Simulation summary

CuAl, thin film exposing the (010) face, thickness ≈ 8 Å, indices referred to the ordered cell / DFT-r2SCAN / work function Φ 4.64 eV